We ran transition-state theory on HSE06-D3(BJ)//r²SCAN+rVV10 on the reaction [C3H4F3S]* + HfCl4 → Cl* + [C3H4F3S]HfCl3 at a full inhibitor layer of CF3C2H4SH (bound by CF3C2H4SH + OH* → C3H4SF3* + H2O; 3.3 per nm²), less one molecule per cell, on amorphous HfO2 with 6.7 OH per nm² (1.19 nm² cell, gas at 10 Pa) (remark: not checked against measurements; from a constrained structure, not a true saddle; in the adsorbed product the ligand only bridges to the surface; one patch of a glass that a learned potential made; the constraint may raise the top; the products lie above the transition state; with estimated vibrations) and found that its log10 of the net rate per site in s⁻¹ at 150 °C, for this reaction in the absence of competing ones is -8.7, its log10 of the net rate per site in s⁻¹ at 250 °C, for this reaction in the absence of competing ones is -4.4 and its log10 of the net rate per site in s⁻¹ at 350 °C, for this reaction in the absence of competing ones is -1.7.

When the reaction Hf(NMe2)4 → C8H23HfN4* + H* (by C-H scission; Hf(NMe2)4 = tetrakis(dimethylamido)hafnium) at a full inhibitor layer of benzoic acid (bound by PhCOOH → C7H5O2* + ½ H2; 2.0 per nm²), less one molecule per cell, on bare W(110) (1.48 nm² cell, gas at 10 Pa) is calculated with transition-state theory on optB88-vdW//r²SCAN+rVV10 (remark: not checked against measurements; assumes that the H is carried off; with estimated vibrations), the log10 of the net rate per site in s⁻¹ at 150 °C, for this reaction in the absence of competing ones is 4.1, the log10 of the net rate per site in s⁻¹ at 250 °C, for this reaction in the absence of competing ones is 4.1 and the log10 of the net rate per site in s⁻¹ at 350 °C, for this reaction in the absence of competing ones is 4.0.